First-principles data

Compound; Symmetry; Case; Theory; Result
ordered Si0.5Ge0.5; P3m1; Ga-on-Si substitution (site 3 of 6), 1 out of 18; DFT-LDA; "unit-cell parameter a 3.910 Å; unit cell dimension c 19.06 Å; average distance from the dopant site to its 4 nearest neighbors 2.400 Å; per-atom volume change ΔV/V0 0.425 %"
Mg2GeSiN4; Pc; S-on-N substitution (site 4 of 4), 1 out of 16; r2SCAN meta-GGA; "unit-cell parameter a 5.200 Å; unit cell dimension b 6.594 Å; unit cell dimension c 5.436 Å; average distance from the dopant site to its 4 nearest neighbors 2.298 Å; per-atom volume change ΔV/V0 4.574 %"